According to r2SCAN+rVV10, the reaction SiMe2(NMe2)2 → C6H17N2Si* + H* (by C-H scission, with the H going to the surface's N; SiMe2(NMe2)2 = bis(dimethylamino)dimethylsilane) on bare (100) face of TiN (1.16 nm² supercell) (remark: this method missed its lab check on barriers) has an activation energy from the adsorbed state of 1.30 eV and a transition-state energy relative to the separated reactants of -0.13 eV.
At the ωB97M-V//r2SCAN+rVV10 level, the reaction OH* + PhPO3H2 → C6H6O3P* + H2O (PhPO3H2 = phenylphosphonic acid) on methylated a-SiO₂ (SiOCH model) with 2.8 Si-CH₃ and 1.4 OH per nm² (1.45 nm² supercell) (remark: r2SCAN+rVV10 missed its lab check on barriers; one patch of a glass that a learned potential made; the slab may have a lower form) shows an activation energy from the adsorbed state of 2.04 eV and a transition-state energy relative to the separated reactants of 0.58 eV.